First-principles data

## In₃AuCu [P2/m, no. 10]
DFT-r2SCAN results
mean atomic volume: 21.4 Å³/atom

## Hg₅CdS₂Se₄ [P1, no. 1]
Stillinger-Weber (force field) results
mean atomic volume: 27.0 Å³/atom

## TlScS₂ [R3̄m, no. 166]
HISS results
mean atomic volume: 23.2 Å³/atom

## SrAg2AuGa4 [I4/mmm], +2.4% uniaxial strain along [001]
DFT-PBEsol results
mean atomic volume: 20.5 Å³/atom